DFT results

[binary-encounter-Bethe (BEB) theory on Hartree-Fock orbitals with an ωB97M-V threshold] gaseous TaCl5(CO), name: carbonylpentachlorotantalum (remark: not checked against measurements; its ionization threshold is unsure; Hartree-Fock's electronic state may differ from DFT's): rate coefficient for ionization by electron impact (Maxwell–Boltzmann distribution, k_BT_e = 2 eV) = 2.3e-16 m³/s, rate coefficient for ionization by electron impact (Maxwell–Boltzmann distribution, k_BT_e = 3 eV) = 2.6e-15 m³/s, rate coefficient for ionization by electron impact (Maxwell–Boltzmann distribution, k_BT_e = 5 eV) = 2.1e-14 m³/s, rate coefficient for ionization by electron impact (Maxwell–Boltzmann distribution, k_BT_e = 10 eV) = 1.3e-13 m³/s